First-principles data

Formula & Space group & System & Theory & Remark & Result \\
\hline
Sc3Ru2Al & P4/mmm & (110) surface, 6.9 Å film & r²SCAN & - & mean nearest-neighbor separation 2.720 Å; height difference between the highest and lowest nuclei in the film 4.713 Å; shortest interatomic contact 2.602 Å \\
orthorhombic WSeTe & #59 & two-dimensional (2D) nanosheet, layer number N = 1 & r²SCAN+rVV10 & - & mean nearest-neighbor separation 2.592 Å; separation of the outermost nuclei along the surface normal 3.641 Å; lattice parameter a 3.419 Å; lattice parameter b 5.909 Å \\
PbS & P63/mmc & (11-20) surface, 6.1 Å film & GGA-PBEsol & - & mean nearest-neighbor separation 2.853 Å; height difference between the highest and lowest nuclei in the film 3.775 Å; shortest interatomic contact 2.836 Å \\
La5Ir2Zn5 & C2/m & (100) surface, 5.7 Å film & r²SCAN & - & mean nearest-neighbor separation 2.629 Å; height difference between the highest and lowest nuclei in the film 4.702 Å; shortest interatomic contact 2.502 Å \\
Pd3Ag & Pm-3m & (311) surface, 10.6 Å film & r²SCAN & - & mean nearest-neighbor separation 2.734 Å; height difference between the highest and lowest nuclei in the film 9.510 Å; shortest interatomic contact 2.678 Å \\
(110)-oriented tetragonal BiFeO$_{4}$ surface & #109 & 9.7 Å thick film & r²SCAN & - & mean nearest-neighbor separation 1.863 Å; height difference between the highest and lowest nuclei in the film 8.885 Å; shortest interatomic contact 1.711 Å \\
TaNbCSe2 & P3m1 & sheet, 2 layers & r²SCAN+D3(BJ) & - & mean nearest-neighbor separation 2.386 Å; separation of the outermost nuclei along the surface normal 14.89 Å; average interlayer spacing 9.026 Å \\
Mg2IrSi2 & P4/mbm & (100) surface, 6.2 Å film & r²SCAN & - & mean nearest-neighbor separation 2.490 Å; height difference between the highest and lowest nuclei in the film 4.917 Å; shortest interatomic contact 2.354 Å \\
(10-10)-oriented trigonal Ga$_{6}$SbAs$_{5}$ surface & #157 & 6.1 Å thick film & r²SCAN & - & mean nearest-neighbor separation 2.445 Å; height difference between the highest and lowest nuclei in the film 4.483 Å; shortest interatomic contact 2.398 Å \\
(110)-oriented orthorhombic CuPd$_{2}$Pt surface & #63 & 10.8 Å thick film & r²SCAN & - & mean nearest-neighbor separation 2.630 Å; height difference between the highest and lowest nuclei in the film 9.286 Å; shortest interatomic contact 2.594 Å \\
(010)-oriented monoclinic NiRb$_{4}$O$_{4}$ surface & #12 & 6.3 Å thick film & r²SCAN & - & mean nearest-neighbor separation 2.136 Å; height difference between the highest and lowest nuclei in the film 5.610 Å; shortest interatomic contact 1.772 Å \\
Ga3Al2N2As3 & R3m & (11-20) surface, 5.5 Å film & GGA-PBEsol & - & mean nearest-neighbor separation 2.160 Å; height difference between the highest and lowest nuclei in the film 4.663 Å; shortest interatomic contact 1.854 Å \\
Mg2ZnN2 & I4/mmm & (110) surface, 11.1 Å film & HSE & - & mean nearest-neighbor separation 1.955 Å; height difference between the highest and lowest nuclei in the film 9.316 Å; shortest interatomic contact 1.824 Å \\
Y2C electride & R-3m & (10-11) surface, 15.2 Å film & r²SCAN & - & mean nearest-neighbor separation 2.426 Å; height difference between the highest and lowest nuclei in the film 13.83 Å; shortest interatomic contact 2.341 Å \\
(001)-oriented orthorhombic Ru$_{6}$ZrSc$_{5}$ surface & #71 & 6.7 Å thick film & r²SCAN & - & mean nearest-neighbor separation 2.723 Å; height difference between the highest and lowest nuclei in the film 4.564 Å; shortest interatomic contact 2.688 Å \\
(010)-oriented monoclinic AuSrBa$_{4}$ surface & #11 & 12.5 Å thick film & r²SCAN & - & mean nearest-neighbor separation 3.425 Å; height difference between the highest and lowest nuclei in the film 11.94 Å; shortest interatomic contact 3.089 Å \\
(110)-oriented tetragonal Co$_{4}$Ir$_{5}$ surface & #139 & 11.0 Å thick film & r²SCAN & not the ground state & mean nearest-neighbor separation 2.560 Å; height difference between the highest and lowest nuclei in the film 9.264 Å; shortest interatomic contact 2.455 Å \\
MgCd2O3 & Cc & (010) surface, 10.4 Å film & HSE & - & mean nearest-neighbor separation 2.001 Å; height difference between the highest and lowest nuclei in the film 8.842 Å; shortest interatomic contact 1.871 Å \\
(11-20)-oriented trigonal Cd$_{2}$MgSSe$_{2}$ surface & #156 & 3.9 Å thick film & GGA-PBEsol & - & mean nearest-neighbor separation 2.460 Å; height difference between the highest and lowest nuclei in the film 2.881 Å; shortest interatomic contact 2.385 Å \\
(11-20)-oriented hexagonal AuLaSi surface & #187 & 10.8 Å thick film & r²SCAN & - & mean nearest-neighbor separation 2.699 Å; height difference between the highest and lowest nuclei in the film 8.829 Å; shortest interatomic contact 2.465 Å \\
Y2ScGa6 & P6/mmm & (10-10) surface, 6.3 Å film & GGA-PBEsol & - & mean nearest-neighbor separation 2.686 Å; height difference between the highest and lowest nuclei in the film 4.593 Å; shortest interatomic contact 2.493 Å \\
pyrite-type MgTe2 & Pa-3 & (110) surface, 5.0 Å film & r²SCAN & - & mean nearest-neighbor separation 2.786 Å; height difference between the highest and lowest nuclei in the film 5.041 Å; shortest interatomic contact 2.778 Å \\
(0001)-oriented hexagonal NiPd$_{3}$ surface & #194 & 8.8 Å thick film & r²SCAN & - & mean nearest-neighbor separation 2.603 Å; height difference between the highest and lowest nuclei in the film 6.649 Å; shortest interatomic contact 2.588 Å \\
(001)-oriented orthorhombic YbCsI$_{3}$ surface & #62 & 8.3 Å thick film & r²SCAN & - & mean nearest-neighbor separation 3.182 Å; height difference between the highest and lowest nuclei in the film 7.590 Å; shortest interatomic contact 2.976 Å \\
1T-PtSe$_{2}$ & - & two-dimensional (2D) nanosheet, number of layers: 4 & rev-vdW-DF2 & - & mean nearest-neighbor separation 2.533 Å \\
SnPtSc & - & film, in (10-10) orientation,, ~8 Å thick, outermost Pt replaced by Ni & GGA-PBEsol & - & mean nearest-neighbor separation 2.612 Å; separation of the outermost nuclei along the surface normal 6.711 Å; shortest interatomic distance between a substituted site and the remainder of the film 2.464 Å \\
(010)-oriented monoclinic Hf$_{6}$C$_{5}$O surface & #12 & 4.9 Å thick film & r²SCAN & - & mean nearest-neighbor separation 2.253 Å; height difference between the highest and lowest nuclei in the film 3.140 Å; shortest interatomic contact 2.229 Å \\
(001)-oriented tetragonal NbTiSc$_{2}$Ge$_{2}$ surface & #115 & 7.3 Å thick film & r²SCAN & - & mean nearest-neighbor separation 2.783 Å; height difference between the highest and lowest nuclei in the film 4.883 Å; shortest interatomic contact 2.765 Å \\
HoCo2Si2 & #139 & (100) surface, film thickness 3.8 Å & GGA-PBEsol & - & mean nearest-neighbor separation 2.348 Å; height difference between the highest and lowest nuclei in the film 2.424 Å; shortest interatomic contact 2.256 Å \\
(101)-oriented tetragonal AgTi$_{2}$ surface & #139 & 5.6 Å thick film & r²SCAN & - & mean nearest-neighbor separation 2.755 Å; height difference between the highest and lowest nuclei in the film 4.297 Å; shortest interatomic contact 2.675 Å \\
(010)-oriented monoclinic SrSb$_{2}$ surface & #11 & 6.5 Å thick film & GGA-PBEsol & - & mean nearest-neighbor separation 3.018 Å; height difference between the highest and lowest nuclei in the film 4.674 Å; shortest interatomic contact 2.831 Å \\
(11-20)-oriented hexagonal NiCo$_{2}$Ir surface & #187 & 5.2 Å thick film & r²SCAN & - & mean nearest-neighbor separation 2.416 Å; height difference between the highest and lowest nuclei in the film 3.922 Å; shortest interatomic contact 2.369 Å \\